DFT results

crystal, system, theory, remark, "adsorption energy, defined as E(adsorbate/surface) − E(surface) − E(free adsorbate) [eV]"
BMe3 adsorbed on a free monolayer of MoS2, "coverage 0.72 per nm², intact", HSE06-D3//r²SCAN+rVV10, not checked against measurements, -0.51